First-principles data

compound  space group  system  theory  remark  result
gas-phase reaction [ZnMeEt]2 → 2 ZnMeEt  -  -  ωB97M(2)//PBE0-D3(BJ)  not checked against measurements; the dimer is a loose pair  dissociation enthalpy at 298 K 20.8 kJ/mol
am-InGaZnO4  -  In atom (bonded to 5 O at 2.11 to 2.28 Å), no defects, quench #8  HSE06 on r2SCAN geometries  such values missed their lab check, which had only other elements; a learned potential made the glass  quadrupole coupling C_Q of ¹¹⁵In 248 MHz
Cu2O(100) with 5.6×10¹⁴ cm⁻² bridging OH (copper native oxide model)  -  reaction O-H* + RuCpEt(CO)2 → O-RuEt(CO)2* + CpH (RuCpEt(CO)2 = dicarbonyl(cyclopentadienyl)(ethyl)ruthenium), 1.43 nm² surface unit cell  r2SCAN+rVV10  -  H-C distance at the transition state (a bond that the reaction forms) 1.28 Å; Ru-O distance at the transition state (a bond that the reaction forms) 2.13 Å; O-H distance at the transition state (a bond that the reaction breaks) 1.35 Å; Ru-C distance at the transition state (a bond that the reaction breaks, shortest of 5) 2.42 Å; Ru-C distance at the transition state (a bond that the reaction breaks, longest of 5) 3.06 Å; lower bound on the transition state's imaginary frequency 868 cm-1
tetragonal (P42/nmc) ZrO2 co-doped with 12.5 at.% Y and 6.25 at.% Mo (cation basis)  -  fully relaxed, single Zr26Y4Mo2O64 SQS  HSE  not checked against measurements; the tetragonal cell is distorted, and is tetragonal only on average  computed band gap (counting any defect levels) 3.89 eV
a-WO3 surface (4.1 OH nm⁻²) representing the native oxide of tungsten  -  reaction RuCpEt(CO)2 → Ru(C5H5)Et(CO)* + CO (RuCpEt(CO)2 = dicarbonyl(cyclopentadienyl)(ethyl)ruthenium), 1.46 nm² surface unit cell  r2SCAN+rVV10  not checked against measurements; may be too low, as electrons probably enter the slab's coarsely sampled conduction band; one patch of a glass that a learned potential made  reaction energy (from the separated reactants to the adsorbed products) 0.81 eV; reaction energy (from the separated reactants to the separated products) 0.99 eV; desorption energy of the gaseous product 0.17 eV
wurtzite AlN  P63mc  Sb on Al's site, neutral, 1e20 defects/cm³  HSE06 (partly with r2SCAN force constants) + T-matrix and Boltzmann transport  the same calculation in r2SCAN missed its lab check  mean phonon-defect scattering rate (2 THz) 21 ns⁻¹; mean phonon-defect scattering rate (3 THz) 310 ns⁻¹; mean phonon-defect scattering rate (4 THz) 170 ns⁻¹; mean phonon-defect scattering rate (6 THz) 100 ns⁻¹; mean phonon-defect scattering rate (8 THz) 120 ns⁻¹; mean phonon-defect scattering rate (12 THz) 120 ns⁻¹
clean Mo(110)  -  reaction MoO2Cl2 → MoOCl2* + O* at a full inhibitor layer of methanethiol (bound by MeSH → CH3S* + ½ H2; 7.8 per nm²), 1.54 nm² surface unit cell  rev-vdW-DF2//r2SCAN+rVV10  not checked against measurements  reaction energy (from the separated reactants to the adsorbed products) -1.25 eV
rutile tin dioxide  #136  magnesium replacing tin (Mg_Sn), charge -1, spin 1/2, about Cs symmetry, nucleus: Mg with 6 O at 2.02 to 2.20 Å, part of the defect, 2.2 Å from the atom with the most spin  HSE  the isotropic part lacks core polarization  principal ²⁵Mg hyperfine value (smallest in size) 1.02 MHz; principal ²⁵Mg hyperfine value (middle in size) 1.77 MHz; principal ²⁵Mg hyperfine value (largest in size) 1.79 MHz
bare NiSi(010), in the setting Pnma, whose b is the shortest axis versus amorphous SiO2 with 4.1 OH per nm²  -  initial uptake of tricarbonyl(trimethylenemethane)ruthenium after the inhibitor (dimethylamino)trimethylsilane (100 Pa; a layer with a one-molecule gap in each cell wherever it stays, which leaves NiSi(010) with none), under 10 Pa of precursor  transition-state theory on optB88-vdW//r2SCAN+rVV10 (no better than guessing on published processes)  r2SCAN+rVV10 missed its lab check on sticking probabilities; first steps on ideal surfaces, not a film's selectivity; one patch of a glass that a learned potential made; the limits are for a further step that takes 1 s or no time; the reference surface relaxed to a lower form; the slab has a lower form; this approach missed its lab check on selectivity; uptake on NiSi(010) may be too high; uptake on SiO2 is rough  lower limit of log10 of the uptake rate on NiSi(010) over that on SiO2 (250 °C) 10.8; upper limit of log10 of the uptake rate on NiSi(010) over that on SiO2 (250 °C) 15.8
amorphous In-Ga-Zn-O (In:Ga:Zn = 1:3:2)  -  O atom (neighbours Ga at 1.86 Å (which has 4 O), Ga at 1.99 Å (4 O), Zn at 2.00 Å (4 O), In at 2.38 Å (5 O); 2.38 Å from the defect) at an O vacancy holding one H (charge +1; as H on metal; the missing O was bonded to 2 In and 1 Ga; nearest metals Ga at 1.8 Å, In at 2.1 Å, In at 2.2 Å, Ga at 3.1 Å and Ga at 3.2 Å)  HSE06 ΔSCF on r2SCAN geometries  not checked against measurements; a learned potential made the glass; without the cell's charged background, about 0.2 eV higher per unit of positive charge  core-level O 1s binding-energy shift (relative to its element's mean in the defect-free film) 0.56 eV
nonpolar orthorhombic Pbcn polymorph of Hf0.5Zr0.5O2 at an Ti cation fraction of 18.8%  -  fully relaxed, single Hf13Zr13Ti6O64 SQS  GGA-PBEsol  not checked against measurements  shortest edge of the pseudocubic cell 4.877 Å; middle edge of the pseudocubic cell 5.134 Å; longest edge of the pseudocubic cell 5.651 Å
splitting of chemisorbed CH2CC into adsorbed CHCC and a hydrogen adatom on Si-terminated Mo5Si3(110)  -  -  optB88-vdW//rev-vdW-DF2  the same calculation in rev-vdW-DF2 missed its lab check  activation barrier from the adsorbed reactant 1.10 eV
Au adatom defect on a suspended 1T-HfSe2 monolayer  -  -  HSE  not checked against measurements  formation energy when neutral (from fcc Au) 2.06 eV
α-aluminum oxide  #167  antimony replacing aluminum (Sb_Al), charge state 0, 1×10²⁰ defects per cm³  PBEsol (partly with r2SCAN force constants) + T-matrix and Boltzmann transport  the same calculation in r2SCAN missed its lab check  mean phonon-defect scattering rate (2 THz) 2.7 ns⁻¹; mean phonon-defect scattering rate (3 THz) 47 ns⁻¹; mean phonon-defect scattering rate (4 THz) 420 ns⁻¹; mean phonon-defect scattering rate (6 THz) 120 ns⁻¹; mean phonon-defect scattering rate (8 THz) 140 ns⁻¹; mean phonon-defect scattering rate (12 THz) 190 ns⁻¹
antipolar Pbca ZrO2 co-doped with 3.12% Al on the cation sublattice and 1.56% F on the anion sublattice  -  fully relaxed, single Zr31AlO63F SQS  LDA  not checked against measurements  shortest edge of the pseudocubic cell 4.979 Å; middle edge of the pseudocubic cell 5.025 Å; longest edge of the pseudocubic cell 5.202 Å
Si–Ge bond oxidation in Si(OH)3-GeH3 (SiGe cluster model) by aqueous H2O2  -  1 M etchant, 3 extra explicit solvent waters, competing path to the lowest found, oxidation in multiple steps  ωB97M-V/SMD//B3LYP-D4  this method missed its lab check; ωB97M-V's barriers for Ge and SiGe are far above those from measured etch rates  Gibbs energy barrier at 25 °C (largest rise from the reactants or any minimum reached first) 96.5 kJ/mol
Hf0.5Zr0.5O2:Ce (Pca2₁, Ce on 6.25% of cation sites)  -  (001) thin film, in-plane biaxial strain +1%, one Hf15Zr15Ce2O64 quasirandom supercell, homogeneous ferroelectric switching along the polar/spacer layer-exchange path  r²SCAN  not checked against measurements  energy of the reversed state relative to the start, with the dopants left in place -0.3 meV per formula unit; spontaneous polarization (half the charge switched along c) 45.3 μC/cm²
methylated amorphous SiO2 as a model for SiOCH, with 2.8 Si–CH3 nm⁻² and 1.4 OH nm⁻²  -  reaction O-H* + Ru(chd)(CO)3 → O-Ru(CO)3(chd·H)* (Ru(chd)(CO)3 = tricarbonyl(1,3-cyclohexadiene)ruthenium) at a full inhibitor layer of acetic acid (bound by AcOH + OH* → C2H3O2* + H2O; 0.7 per nm²), 1.45 nm² periodic slab, gas held at 10 Pa  transition-state theory on rev-vdW-DF2//r2SCAN+rVV10  not checked against measurements; a higher saddle may lie on the way; an unconfirmed saddle; one patch of a glass that a learned potential made; the slab may have a lower form; with estimated vibrations  log10 of the rate constant of the reaction from the adsorbed state in s⁻¹ (250 °C) -14.9
B2 nickel monoaluminide  #221  -  r²SCAN  not checked against measurements  product ρλ of resistivity and mean free path (constant mean free path) 7.29 ×10⁻¹⁶ Ω m²
amorphous In-Ga-Zn oxide (In:Ga:Zn = 2:3:1)  -  In atom (bonded to 6 O at 2.07 to 2.48 Å), defect-free, quenched sample 2  r²SCAN  such values missed their lab check, which had only other elements; a learned potential made the glass; the sign means little, as η is near 1  quadrupole coupling C_Q of ¹¹⁵In 225 MHz; field-gradient asymmetry η 0.98
Si(100)-(2×1):H with one H bonded to each Si of every dimer  -  band of the symmetric C-H stretch of CH3 bonded to O (2 modes per cell) at the reacting site after the step Si-H* + Si(nPr)(OMe)3 → Si-Si(nPr)(OMe)2* + MeOH, 1.2 nm² supercell  r2SCAN+rVV10  the product may have lower forms  mean length of the stretching bonds 1.097 Å; Cartesian force constant between the bond's two atoms (along the bond) 28.6 eV/Å²
gas-phase reaction SiH(NMe2)3 + H2O → SiH(NMe2)2(OH) + HNMe2  -  -  PBE0-D3(BJ)  not checked against measurements; the barrier from the reactants' complex may be much higher  activation enthalpy at 298 K (one step, from separated reactants) 60.4 kJ/mol; activation entropy at 298 K and 1 bar (one step, from separated reactants) -160 J/(mol K)
ZrO2:Ni (Pca2₁, 6.25% cation-site substitution, 3.12% of O sites vacant for charge balance)  -  stress-free, one Zr30Ni2O62 SQS, monodomain, 1 = long axis, 3 = polarization direction with fluorite as the nonpolar reference  r²SCAN  not checked against measurements  elastic constant C11 308 GPa; elastic constant C22 365 GPa; elastic constant C33 372 GPa; elastic constant C23 128 GPa; elastic constant C13 94 GPa; elastic constant C12 125 GPa
cyclo[CCCH2CHCHCHCH2CH](ads) + O(ads) → cyclo[CCCH2CHCHCCH2CH](ads) + OH(ads) on Rh(211)  -  -  optB88-vdW//rev-vdW-DF2  the same calculation in rev-vdW-DF2 missed its lab check  activation barrier from the separately adsorbed reactants 2.07 eV